* BaGaLaS₄ (space group P2₁/m): r²SCAN + SOC valence spin splitting 0.00 meV, valence spin splitting coefficient α 0.00 eV Å, conduction spin splitting 0.00 meV, conduction spin splitting coefficient α 0.00 eV Å
* Ba2PtAs3 (space group Fmmm): r²SCAN+rVV10 permittivity at 633 nm (ε1) 6.6, permittivity at 633 nm (ε2) 14